Calculated properties

Task: estimate the r2SCAN on r2SCAN+rVV10 geometries result for a C atom (in C2H3O2; bonded to 2 O and C) of the adsorbed product of the step OH* + AcOH → OAc* + H2O on hydroxylated rutile SnO$_{2}$(110) with 4.7 terminal and 4.7 bridging OH per nm² (coverage = 0.78/nm2) (remark: the product may have lower forms).
Answer: Bader charge on C in the ground state 1.65 e, final-state partial charge on C from Bader analysis, including the charge of the core hole 0.49 e and Bader electrons gained by the adsorbate upon core-hole creation (overestimates the charge transfer) 0.21

Task: estimate the r2SCAN on r2SCAN+rVV10 geometries result for a C atom (in C6H15O3Si; bonded to 2 H, O and C; C-O 1.49 Å, C-C 1.50 Å) of reacted Si(OEt)4 (split into C6H15O3Si (on Hf and O) and C2H5O (on Hf)) on clean m-HfO$_{2}$(001) (coverage = 0.95/nm2) (remark: the surface is metastable, as it has a lower form; other products may be lower).
Answer: Bader charge on C in the ground state 0.34 e, final-state partial charge on C from Bader analysis, including the charge of the core hole -0.63 e and Bader electrons gained by the adsorbate upon core-hole creation (overestimates the charge transfer) 0.16

Task: estimate the r2SCAN on r2SCAN+rVV10 geometries result for a C atom (in C2H6In; bonded to 3 H and In; C-In 2.13 Å) of reacted InMe3 (split into C2H6In (on F and O) and CH3 (on Zn)) on wurtzite ZnO(10$\bar{1}$0) fluorinated to 11.9 F/nm² (coverage = 0.75/nm2) (remark: the surface is metastable, as it has a lower form; other products may be lower).
Answer: Bader charge on C in the ground state -0.37 e, final-state partial charge on C from Bader analysis, including the charge of the core hole -1.21 e and Bader electrons gained by the adsorbate upon core-hole creation (overestimates the charge transfer) 0.16

Q: What does r2SCAN on r2SCAN+rVV10 geometries give for a C atom (bonded to 3 H and C; one of 4 alike) of intact adsorbed SiH2(NEt2)2 on bare Ru(0001) (coverage 0.63 per nm²) (remark: at best metastable, as a reacted form is lower)?
A: The Bader charge on C in the ground state is -0.04 e, the final-state partial charge on C from Bader analysis, including the charge of the core hole is -1.14 e, the Bader electrons gained by the adsorbate upon core-hole creation (overestimates the charge transfer) is 0.38 and the range of initial-state C 1s core-level shifts among like atoms (max − min) is 0.18 eV.

Task: estimate the r2SCAN on r2SCAN+rVV10 geometries result for a C atom (in CO; bonded to O, and to 3 Ta of the surface) of the adsorbed product of the step W(CO)5* → W(CO)4* + CO* (earlier: W(CO)6 dissociates at its bond to CO) on bare Ta(110) slab (coverage = 0.81/nm2) (remark: the product may have lower forms).
Answer: Bader charge on C in the ground state -0.37 e, final-state partial charge on C from Bader analysis, including the charge of the core hole -0.77 e and Bader electrons gained by the adsorbate upon core-hole creation (overestimates the charge transfer) 1.01

Q: What does r2SCAN on r2SCAN+rVV10 geometries give for a C atom (bonded to H, O and 2 C) of intact adsorbed AlMe2(OiPr) on TiN(111), with a full layer of NH in the places of the next N (coverage 1.08 per nm²) (remark: an idealized termination; the hole is probably overscreened in this small cell)?
A: The final-state partial charge on C from Bader analysis, including the charge of the core hole is -0.52 e and the Bader electrons gained by the adsorbate upon core-hole creation (overestimates the charge transfer) is 0.34.

Q: What does r2SCAN on r2SCAN+rVV10 geometries give for a C atom (bonded to O, and to Zr of the surface) of intact adsorbed CO on hydroxylated monoclinic ZrO$_{2}$ ($\bar{1}$11) facet with 4.5 μ-OH groups per nm² (coverage = 0.75/nm2) (remark: less sure, as electrons probably drifted into a level that the hole pulls down)?
A: The final-state partial charge on C from Bader analysis, including the charge of the core hole is 0.72 e and the Bader electrons gained by the adsorbate upon core-hole creation (overestimates the charge transfer) is 0.69.

Task: estimate the r2SCAN on r2SCAN+rVV10 geometries result for a C atom (bonded to 2 H and C, and to 2 Co of the surface; one of 2 alike) of intact adsorbed C2H4 on bare Co(0001) (coverage 1.19 per nm²).
Answer: Bader charge on C in the ground state -0.35 e, final-state partial charge on C from Bader analysis, including the charge of the core hole -1.20 e and Bader electrons gained by the adsorbate upon core-hole creation (overestimates the charge transfer) 0.81

Task: estimate the r2SCAN on r2SCAN+rVV10 geometries result for a C atom (in C2H5Zn; bonded to 3 H and C) of the adsorbed product of the step O-H* + ZnEt2 → O-ZnEt* + C2H6 on Si0.5Ge0.5(100), with OH on each dimer's Si and H on its Ge, on alternate sides of the row (coverage 0.82 per nm²) (remark: one random arrangement of the alloy; the product may have lower forms).
Answer: Bader charge on C in the ground state 0.07 e, final-state partial charge on C from Bader analysis, including the charge of the core hole -1.09 e and Bader electrons gained by the adsorbate upon core-hole creation (overestimates the charge transfer) 0.13

Task: estimate the r2SCAN result for a complex of Mg substituting for B and C substituting for B (MgB–CB) in c-boron nitride (charge 0, atom: C with 4 N at 1.43 to 1.53 Å, part of the defect).
Answer: ground-state Bader charge of C 1.24 e

Q: What does r2SCAN on r2SCAN+rVV10 geometries give for a C atom (in C12H31GaN3; bonded to 3 H and C; C-C 1.51 Å) of reacted Ga(NEt2)3 (turned into C12H31GaN3 (with H from the slab, on O)) on α-cristobalite SiO$_{2}$(101) surface with 4.9 single silanol groups per nm² (coverage = 0.61/nm2) (remark: other products may be lower)?
A: The Bader charge on C in the ground state is 0.04 e, the final-state partial charge on C from Bader analysis, including the charge of the core hole is -1.11 e and the Bader electrons gained by the adsorbate upon core-hole creation (overestimates the charge transfer) is 0.08.

Task: estimate the r2SCAN on r2SCAN+rVV10 geometries result for a C atom (in C2H8NOTi; bonded to 3 H and N; one of 2 alike) of the adsorbed product of the step (O)2Ti(NMe2)2* + H2O → (O)2Ti(NMe2)(OH)* + HNMe2 (earlier: Ti(NMe2)4 binds at O-H and loses NMe2 as HNMe2, then the grafted group loses NMe2 as HNMe2 to another O-H) on surface-hydroxylated anatase TiO$_{2}$(001) (4.7 OH_t/nm²) (coverage = 0.78/nm2) (remark: the real surface's full reconstruction is left out; one NMe2 had taken a further hydrogen beforehand, which the equation doesn't show; the product may have lower forms).
Answer: Bader charge on C in the ground state 0.29 e, final-state partial charge on C from Bader analysis, including the charge of the core hole -0.78 e and Bader electrons gained by the adsorbate upon core-hole creation (overestimates the charge transfer) 0.16

Q: What does r2SCAN on r2SCAN+rVV10 geometries give for a C atom (bonded to 3 H and C; 1.6 Å above the adsorbate-free surface's top heavy atom) of intact adsorbed acetylacetone (enol) on α-Al$_{2}$O$_{3}$(1$\bar{1}$02) after hydroxylation, with 4.1 OH/nm² in terminal and 4.1 OH/nm² in bridging positions (coverage = 0.82/nm2) (remark: at best metastable, as a reacted form is lower)?
A: The Bader charge on C in the ground state is 0.06 e, the final-state partial charge on C from Bader analysis, including the charge of the core hole is -1.14 e and the Bader electrons gained by the adsorbate upon core-hole creation (overestimates the charge transfer) is 0.10.

Task: estimate the r2SCAN result for Pd substituting for Si (PdSi) in 4H-silicon carbide [P6$_{3}$mc] (4H polytype, charge +2, on the Si site with 4 C at 1.89 to 1.90 Å, atom: C with 3 Si at 1.90 Å and 1 Pd at 2.02 Å, 2.0 Å from the defect).
Answer: ground-state Bader charge of C -1.98 e and change in C Bader charge relative to the perfect crystal 0.75 e

Task: estimate the r2SCAN on r2SCAN+rVV10 geometries result for a C atom (in C6H18N3Si; bonded to 3 H and N; C-N 1.49 Å) of reacted SiH(NMe2)3 (split into C6H18N3Si (on N and Si) and H (on N)) on bare β-Si3N4(0001) (coverage 0.67 per nm²) (remark: the surface is metastable, as it has a lower form; other products may be lower).
Answer: Bader charge on C in the ground state 0.24 e, final-state partial charge on C from Bader analysis, including the charge of the core hole -0.81 e and Bader electrons gained by the adsorbate upon core-hole creation (overestimates the charge transfer) 0.17

Q: What does r2SCAN on r2SCAN+rVV10 geometries give for a C atom (in C2H5S; bonded to 3 H and C) of reacted EtSH (split into C2H5S (on Ti) and H (on Ti)) on bare Ti(0001) slab (coverage = 0.84/nm2) (remark: other products may be lower)?
A: The Bader charge on C in the ground state is -0.03 e, the final-state partial charge on C from Bader analysis, including the charge of the core hole is -1.14 e and the Bader electrons gained by the adsorbate upon core-hole creation (overestimates the charge transfer) is 0.48.

Task: estimate the r2SCAN on r2SCAN+rVV10 geometries result for a C atom (bonded to H, 2 C and Mg; C-C 1.42 Å, C-Mg 2.33 Å; one of 5 alike) of intact adsorbed MgCp2 on p(2×2) asymmetric-dimer reconstruction of clean Ge(100) (coverage = 0.78/nm2) (remark: partly dissociated, with a bond stretched by over 18%).
Answer: Bader charge on C in the ground state -0.25 e, final-state partial charge on C from Bader analysis, including the charge of the core hole -1.30 e, Bader electrons gained by the adsorbate upon core-hole creation (overestimates the charge transfer) 0.16 and range of initial-state C 1s core-level shifts among like atoms (max − min) 0.12 eV

Q: What does r2SCAN on r2SCAN+rVV10 geometries give for a C atom (bonded to 3 H and N; one of 8 alike) of intact adsorbed Hf(NMe2)4 on pristine (010) facet of Pnma NiSi (smallest lattice constant b) (coverage = 0.44/nm2) (remark: the thin slab distorts; the surface is metastable, as it has a lower form; partly dissociated, with a bond stretched by over 18%; a charge-transfer final state, so the main line may lie higher)?
A: The final-state partial charge on C from Bader analysis, including the charge of the core hole is -0.78 e and the Bader electrons gained by the adsorbate upon core-hole creation (overestimates the charge transfer) is 0.47.

Q: What does r2SCAN on r2SCAN+rVV10 geometries give for a C atom (bonded to 2 H, C and Al; one of 3 alike) of intact adsorbed AlEt3 on Si(100)-(2×1), with one NH2 and one H on each dimer, and every NH2 on the same side of the row (coverage 0.85 per nm²)?
A: The Bader charge on C in the ground state is -0.63 e, the final-state partial charge on C from Bader analysis, including the charge of the core hole is -1.30 e, the Bader electrons gained by the adsorbate upon core-hole creation (overestimates the charge transfer) is 0.08 and the range of initial-state C 1s core-level shifts among like atoms (max − min) is 0.22 eV.

Q: What does r2SCAN on r2SCAN+rVV10 geometries give for a C atom (in C2H5S; bonded to 2 H, C and S) of reacted EtSH (split into C2H5S (on Y) and H (on O)) on hydroxylated bixbyite Y$_{2}$O$_{3}$(111) substrate with 3.1 × 10¹⁴ bridging OH groups/cm² (coverage = 0.52/nm2) (remark: other products may be lower)?
A: The Bader charge on C in the ground state is -0.05 e, the final-state partial charge on C from Bader analysis, including the charge of the core hole is -1.07 e and the Bader electrons gained by the adsorbate upon core-hole creation (overestimates the charge transfer) is 0.19.

Task: estimate the r2SCAN on r2SCAN+rVV10 geometries result for a C atom (bonded to 3 H and C) of intact adsorbed EtSH on bare zinc-blende ZnS(110) (coverage = 0.82/nm2).
Answer: Bader charge on C in the ground state -0.03 e, final-state partial charge on C from Bader analysis, including the charge of the core hole -1.12 e and Bader electrons gained by the adsorbate upon core-hole creation (overestimates the charge transfer) 0.13

Q: What does r2SCAN on r2SCAN+rVV10 geometries give for a C atom (bonded to H, 2 C and Ru; one of 5 alike) of intact adsorbed RuCp2 on bare Mo(110) slab (coverage = 0.89/nm2) (remark: partly dissociated, with a bond stretched by over 18%)?
A: The Bader charge on C in the ground state is -0.14 e, the final-state partial charge on C from Bader analysis, including the charge of the core hole is -1.25 e, the Bader electrons gained by the adsorbate upon core-hole creation (overestimates the charge transfer) is 0.78 and the range of initial-state C 1s core-level shifts among like atoms (max − min) is 0.29 eV.

Task: estimate the r2SCAN result for an interstitial C atom ($\mathrm{C_{i}}$) in ZrSi$_{2}$ (zirconium disilicide) [Cmcm] (most stable position, C coordination: 3 Si + 2 Zr).
Answer: Bader charge on C -2.55 e and Bader atomic volume of carbon 13.4 Å3

Q: What does r2SCAN on r2SCAN+rVV10 geometries give for a C atom (in C4H13N2OSn; bonded to 3 H and N; one of 4 alike) of the adsorbed product of the step O-Sn(NMe2)3* + H2O → O-Sn(NMe2)2(OH)* + HNMe2 (earlier: Sn(NMe2)4 binds at O-H and loses NMe2 as HNMe2) on hydroxylated bixbyite In2O3(111), with 3.4 bridging OH per nm² (coverage 0.56 per nm²) (remark: the product may have lower forms)?
A: The Bader charge on C in the ground state is 0.27 e, the final-state partial charge on C from Bader analysis, including the charge of the core hole is -0.79 e, the Bader electrons gained by the adsorbate upon core-hole creation (overestimates the charge transfer) is 0.18 and the range of initial-state C 1s core-level shifts among like atoms (max − min) is 0.13 eV.

Q: What does r2SCAN on r2SCAN+rVV10 geometries give for a C atom (bonded to 2 H, N and C) of intact adsorbed EtNH2 on pristine NiAl (110) facet (coverage = 1.08/nm2) (remark: the hole is probably overscreened in this small cell)?
A: The final-state partial charge on C from Bader analysis, including the charge of the core hole is -0.78 e and the Bader electrons gained by the adsorbate upon core-hole creation (overestimates the charge transfer) is 0.35.

Q: What does r2SCAN on r2SCAN+rVV10 geometries give for a C atom (bonded to O and 3 C) of intact adsorbed tBuOH on bare Cu(111) (coverage 1.14 per nm²) (remark: the hole is probably overscreened in this small cell)?
A: The final-state partial charge on C from Bader analysis, including the charge of the core hole is -0.61 e and the Bader electrons gained by the adsorbate upon core-hole creation (overestimates the charge transfer) is 0.36.

Task: estimate the r2SCAN on r2SCAN+rVV10 geometries result for a C atom (in C4O4W; bonded to O and W; one of 4 alike) of the adsorbed product of the step W(CO)5* → W(CO)4* + CO* (earlier: W(CO)6 dissociates at its bond to CO) on bare Pt(111) (coverage 0.94 per nm²) (remark: the program warned about the relaxation's electronic state; the product may have lower forms).
Answer: Bader charge on C in the ground state 0.87 e, final-state partial charge on C from Bader analysis, including the charge of the core hole 0.22 e, Bader electrons gained by the adsorbate upon core-hole creation (overestimates the charge transfer) 0.87 and range of initial-state C 1s core-level shifts among like atoms (max − min) 0.31 eV